Calculations on rhombohedral SrB2SiO6 (R-3, rhombohedral) (on the lattice of CaB2SiO6) with DFT (PBEsol) yield a wavenumber of the lowest-lying optical phonon at the Brillouin zone centre (negative if imaginary) of 159.2 cm⁻¹.